{"formula": "CsMg₂Cd₂As₃", "sg": "Pmmm", "xc": "GGA-PBEsol", "formation energy from the elements [eV/atom]": -0.46}
{"formula": "Ta₇Ge", "sg": "Pm3̄", "xc": "GGA-PBEsol", "remark": "without LO-TO splitting", "highest-frequency Γ mode without LO–TO splitting [cm^-1]": 231}